First-principles data

| Compound | System | Method | Largest force drawing SiH2F back toward the surface [eV/Å] | SiH2F displacement along the outward normal at peak force [Å] | Polar emission angle of SiH2F on clearing the surface [deg] | Lateral center-of-mass kinetic energy of SiH2F upon detachment from the surface [eV] | Internal kinetic energy E_kin,int of SiH2F on clearing the surface [eV] | Kinetic energy Ek of the slab as the SiH2F comes free of the surface [eV] |
|---|---|---|---|---|---|---|---|---|
| Si(111), with one H on each top Si atom, then modified (added HF: 3.5 per nm²) | recoil ejection of SiH2F from the surface, kick along the outward normal to the group SiH2F as a whole, which has 1 Si-Si bond to the surface and whose Si lies 0.64 Å below the highest atom, 1.15 nm² cell at 0 K, one trajectory after a recoil of 4.737 eV | r2SCAN molecular dynamics | 2.10 | 0.610 | 23 | 0.03 | 0.07 | 0.64 |